Crystal, Case, Method, Remark, Result
low-density a-InGaZnO4 model with ρ = 4.75 g·cm⁻³, "Ga atom (with a share of the trapped electrons; neighbours O at 1.82, 1.86 and 1.91 Å; nearest metal In at 2.63 Å; 1.71 Å from the defect) at an O vacancy (charge 0; the missing O was bonded to 2 In and 1 Ga; nearest metals In at 1.5 Å, Ga at 1.7 Å, Zn at 2.5 Å, In at 2.7 Å and Ga at 3.0 Å)", LAK on r2SCAN geometries, "such values missed their lab check; a learned potential made the glass; includes a lasting rearrangement of the glass; the sign means little, as η is near 1", quadrupole coupling C_Q of ⁷¹Ga 14.1 MHz; field-gradient asymmetry η 0.94
amorphous In-Ga-Zn oxide (In:Ga:Zn = 1:2:1), "Ga atom (bonded to 4 O; 2.55 Å from the defect) at an O vacancy (charge +2; the missing O was bonded to 2 Ga and 2 Zn; nearest metals Ga at 2.1 Å, Zn at 2.2 Å, Zn at 2.5 Å, Ga at 2.6 Å and Ga at 3.4 Å)", HSE06 on r2SCAN geometries, such values missed their lab check; a learned potential made the glass, quadrupole coupling C_Q of ⁷¹Ga -16.5 MHz
amorphous In-Ga oxide (In:Ga = 2:1), "Ga atom (bonded to 4 O; 3.66 Å from the defect) at an O vacancy (charge 0; the missing O was bonded to 1 In and 2 Ga; nearest metals Ga at 1.7 Å, Ga at 2.0 Å, In at 2.4 Å, In at 2.9 Å and Ga at 3.7 Å)", LAK on r2SCAN geometries, such values missed their lab check; a learned potential made the glass; it may ionize in a larger cell, quadrupole coupling C_Q of ⁷¹Ga -15.4 MHz
amorphous In-Ga mixed oxide with a molar In-to-Ga ratio of 1:5, "Ga atom (bonded to 4 O; 2.66 Å from the defect) at an O vacancy (charge +2; the missing O was bonded to 1 In and 2 Ga; nearest metals In at 1.9 Å, Ga at 2.0 Å, Ga at 2.6 Å, Ga at 2.7 Å and In at 3.3 Å)", r²SCAN, such values missed their lab check; a learned potential made the glass; includes a lasting rearrangement of the glass, quadrupole coupling C_Q of ⁷¹Ga 11.7 MHz; field-gradient asymmetry η 0.42
amorphous indium gallium zinc oxide with an atomic ratio of In:Ga:Zn = 3:2:1, "Ga atom (bonded to 5 O at 1.87 to 1.99 Å), defect-free, quenched sample 8", r2SCAN with semicore states, such values missed their lab check; a learned potential made the glass, quadrupole coupling C_Q of ⁷¹Ga -15.1 MHz
amorphous In-Ga mixed oxide with a molar In-to-Ga ratio of 1:2, "Ga atom (bonded to 4 O; 3.16 Å from the defect) at an O vacancy (charge +2; the missing O was bonded to 1 In and 3 Ga; nearest metals Ga at 1.8 Å, Ga at 2.3 Å, In at 2.8 Å, Ga at 3.2 Å and Ga at 3.5 Å)", r²SCAN, such values missed their lab check; a learned potential made the glass, quadrupole coupling C_Q of ⁷¹Ga 21.8 MHz; field-gradient asymmetry η 0.47
amorphous Ga-Zn mixed oxide with a molar Ga-to-Zn ratio of 1:1, "Ga atom (bonded to 5 O; 2.60 Å from the defect) at interstitial H (charge +1; as a hydroxyl; nearest metals Zn at 2.4 Å, Ga at 2.4 Å, Zn at 2.4 Å, Ga at 2.6 Å and Zn at 3.0 Å)", LAK on r2SCAN geometries, "such values missed their lab check; a learned potential made the glass; the sign means little, as η is near 1", quadrupole coupling C_Q of ⁷¹Ga -12.8 MHz
am-Ga2O3, "Ga atom (bonded to 5 O at 1.85 to 2.00 Å), defect-free, quenched sample 8", r2SCAN with semicore states, such values missed their lab check; a learned potential made the glass, quadrupole coupling C_Q of ⁷¹Ga -7.6 MHz
amorphous Ga-Zn mixed oxide with a molar Ga-to-Zn ratio of 2:1, "Ga atom (bonded to 5 O; to 4 O without the defect; 2.72 Å from the defect) at interstitial H (charge -1; as a hydroxyl; nearest metals Ga at 2.5 Å, Zn at 2.6 Å, Ga at 2.7 Å, Zn at 2.7 Å and Zn at 2.9 Å)", r²SCAN, such values missed their lab check; a learned potential made the glass; metals trap two of the electrons; includes a lasting rearrangement of the glass, quadrupole coupling C_Q of ⁷¹Ga -23.0 MHz; field-gradient asymmetry η 0.39
amorphous indium gallium zinc oxide with an atomic ratio of In:Ga:Zn = 1:4:1, "Ga atom (neighbours O at 1.82, 1.86, 1.91 and 1.94 Å; nearest metal Ga at 3.03 Å; 3.27 Å from the defect) at interstitial H (charge +1; as a hydroxyl; nearest metals Ga at 2.4 Å, Ga at 2.4 Å, Ga at 2.8 Å, Zn at 2.9 Å and Ga at 3.0 Å)", LAK on r2SCAN geometries, such values missed their lab check; a learned potential made the glass, quadrupole coupling C_Q of ⁷¹Ga 19.0 MHz; field-gradient asymmetry η 0.23
amorphous indium gallium zinc oxide with an atomic ratio of In:Ga:Zn = 1:3:6, "Ga atom (bonded to 4 O at 1.81 to 1.87 Å), defect-free, quenched sample 6", LAK on r2SCAN geometries, such values missed their lab check; a learned potential made the glass, quadrupole coupling C_Q of ⁷¹Ga 24.2 MHz
amorphous indium gallium zinc oxide with an atomic ratio of In:Ga:Zn = 2:3:1, "Ga atom (neighbours O at 1.85, 1.87, 2.15 and 2.16 Å; H at 1.58 Å; nearest metal In at 3.29 Å; 1.58 Å from the defect) at an O vacancy holding two H (charge +2; as one H on metal and a hydroxyl; the missing O was bonded to 2 In and 2 Ga; nearest metals Ga at 1.9 Å, Ga at 2.4 Å, In at 2.5 Å, In at 3.0 Å and In at 3.4 Å)", LAK on r2SCAN geometries, "such values missed their lab check; a learned potential made the glass; the sign means little, as η is near 1", quadrupole coupling C_Q of ⁷¹Ga 28.0 MHz; field-gradient asymmetry η 0.97
amorphous Ga-Zn mixed oxide with a molar Ga-to-Zn ratio of 5:1, "Ga atom (bonded to 5 O; 3.36 Å from the defect) at an O vacancy holding one H (charge -1; as H on metal; the missing O was bonded to 3 Ga; nearest metals Ga at 1.6 Å, Ga at 2.1 Å, Ga at 2.2 Å, Zn at 3.2 Å and Ga at 3.6 Å)", HSE06 on r2SCAN geometries, such values missed their lab check; a learned potential made the glass; metals trap two of the electrons, quadrupole coupling C_Q of ⁷¹Ga 11.5 MHz